When W4Mo5Se20S10 in C2 is calculated with r²SCAN with spin-orbit coupling, the spin splitting at the top of the valence band with the r2SCAN meta-GGA is 22 meV, the r2SCAN spin splitting at the conduction band minimum is 30 meV, the r²SCAN linear spin-splitting constant α_CBM is 0.39 eV Å, the Rashba contribution to the spin texture at the conduction band edge (r2SCAN) is 44 % and the fraction of the CBM spin texture along a single axis (r2SCAN) is 99 %.

We ran r²SCAN with spin-orbit coupling on WB2S4 in P-6, hexagonal and found that its spin splitting at the top of the valence band with the r2SCAN meta-GGA is 0.000 meV, its coefficient of the k-linear term in the valence-band-edge spin splitting calculated with r2SCAN is 0.00 eV Å, its Rashba-like share of the spin pattern at the top of the valence band (r2SCAN meta-GGA) is 0.00 %, its r2SCAN spin splitting at the conduction band minimum is 215 meV and its r2SCAN VBM valley splitting is 0.000 meV.